DFT results

r²SCAN+rVV10 predicts that the removal of one surface atom as SiF2(g) on H-terminated Si(111) (one H per top Si atom) with 2.6 HF per nm² adsorbed (in-plane supercell area: 1.15 nm2) (remark: not checked against measurements; a rebuilt layer, which a real surface needn't reach; an upper bound) has a lowest removal energy found among the sites, with any ligands supplied by the surface of 2.23 eV.
r²SCAN gives H at the coincidence interface of Ir(111) with TiN(001) (one solute atom per 1.02 nm², matched at 16:11 surface cells, rotated by 4.3°, TiN strained by 3.6% and 0.3%) (remark: this method missed its lab check; an idealized interface, with no sites tried inside the TiN) a change in Griffith work of interfacial separation per solute atom (Rice-Wang, negative if embrittling), solute on the iridium fracture surface of -0.73 eV and an areal change in interface separation energy caused by the solute, solute left on the Ir surface of -0.11 J/m².
HSE06-D3(BJ)//r²SCAN+rVV10 gives the reaction O-SiH3* + N2O → O-SiH2(OH)* + N2 (oxidant's insertion; following O-H* + SiH3(NiPr2) → O-SiH3* + HNiPr2; the grafted Si is bonded to one O of the surface) on α-cristobalite SiO2(101) with single silanols (one OH per surface Si) at 4.9 per nm² (1.63 nm² simulation cell) (remark: not checked against measurements) an E_ads before reaction (negative = bound) of -0.28 eV, an overall reaction energy, from separated reactants to separated products of -4.15 eV, an overall reaction energy at the best site found, separated reactants to separated products of -4.40 eV, an E_rxn with the gaseous product still adsorbed, relative to the separated reactants of -4.32 eV and a product desorption energy of 0.17 eV.
ωB97M-V/C-PCM//B3LYP-D4 with no outer waters predicts that the aqueous equilibrium [ReO2F2(OH)(H2O)] + HF ⇌ [ReO2F3(H2O)] + H2O (remark: not checked against measurements, and ωB97M-V/SMD's mean absolute error on binding constants is 8.1 log units) has a log10 equilibrium constant (25 °C) of 0.0.
RPA on r²SCAN's orbitals gives an interstitial sodium impurity in amorphous hydrogenated carbon (a-C:H, 36% H) (charge state q = +1, arithmetic mean over cells) (remark: not checked against measurements; the glass is a bond-switching model; from 1 of 2 cells) a shift relative to r2SCAN in the migration barrier over 10 Å from the lowest site of 0.00 eV.
r²SCAN gives an O atom (bonded to 1 In, 2 Ga and 1 Zn; 3.33 Å from the defect) at interstitial H (charge -1; as a hydroxyl; nearest metals Ga at 2.4 Å, In at 2.5 Å, In at 2.8 Å, In at 3.2 Å and Zn at 3.3 Å) in a-InGaZnO4 obtained at a quenching rate of 3 K ps⁻¹ (remark: such values missed their lab check; a learned potential made the glass; it may ionize in a larger cell; metals trap two of the electrons, and in HSE06 such forms are almost never as stable as charge +1; includes a lasting rearrangement of the glass) a ¹⁷O quadrupole coupling constant (C_Q) of -1.43 MHz and a quadrupolar asymmetry parameter η_Q of 0.62.
scalar-relativistic Hartree-Fock gives the isolated neutral Mg–Lu diatomic system (lowest state found, E(AB) − E(A) − E(B)) (remark: not checked against measurements) a pair interaction energy at an interatomic distance of 2 Å of 4.214 eV, a pair interaction energy at an interatomic distance of 2.2 Å of 2.375 eV, a pair interaction energy at an interatomic distance of 2.4 Å of 1.309 eV, a pair interaction energy at an interatomic distance of 2.6 Å of 0.761 eV, a pair interaction energy at an interatomic distance of 2.8 Å of 0.272 eV and a pair interaction energy at an interatomic distance of 3 Å of 0.005 eV.
HSE06 on r²SCAN geometries predicts that an H atom (of a hydroxyl; nearest O at 0.984 and 1.85 Å; its O has Ga at 1.85 Å (which has 4 O), In at 2.36 Å (4 O), In at 2.44 Å (5 O)) at interstitial H (charge -1; as a hydroxyl; nearest metals Ga at 2.4 Å, In at 2.7 Å, In at 2.8 Å, Zn at 3.0 Å and In at 3.0 Å) in a-InGaZnO (In:Ga:Zn = 1:1:2) (remark: such values missed their lab check, which had only other elements; a learned potential made the glass; it may ionize in a larger cell; metals trap two of the electrons, and in HSE06 such forms are almost never as stable as charge +1; includes a lasting rearrangement of the glass) has a C_Q (e²qQ/h) of ²H of 0.241 MHz and a quadrupolar asymmetry parameter η_Q of 0.08.
ωB97M-V//ωB97X-D3(BJ) predicts that the gas-phase dissociation Zr(NMe2)2(OH)⁺ → Zr(NMe2)(OH)⁺ + NMe2 (remark: not checked against measurements) has a dissociation energy at 0 K of 4.08 eV.
LAK ΔSCF on r²SCAN geometries gives an In atom (neighbours O at 2.11, 2.21, 2.22, 2.23, 2.45 and 2.51 Å; H at 1.92 Å; nearest metal In at 3.33 Å; 1.92 Å from the defect) at an O vacancy holding one H (charge -1; as H on metal; the missing O was bonded to 3 In; nearest metals In at 1.8 Å, In at 1.9 Å, In at 2.2 Å, In at 3.5 Å and In at 3.5 Å) in amorphous In2O3 (remark: not checked against measurements; a learned potential made the glass; it may ionize in a larger cell; metals trap two of the electrons, and in HSE06 such forms are almost never as stable as charge +1; without the cell's charged background, about 0.2 eV higher per unit of positive charge) an In 3d core-level binding energy shift relative to the In average in the defect-free film of -0.02 eV.
RPBE//rev-vdW-DF2 predicts that the reaction BF2* → BF* + F* on Mo(321) has a reaction barrier measured from the adsorbed reactant of 0.15 eV.
r²SCAN gives SiGe (F-43m) with C on 3.7% of the Ge sites (8.7×10²⁰ cm⁻³) (ordered alloy, periodic array of neutral dopants, at the undoped r2SCAN lattice, no spin-orbit coupling) (remark: not checked against measurements) an energy separation of the L valley from the lowest conduction band minimum in the undoped crystal of 0.421 eV.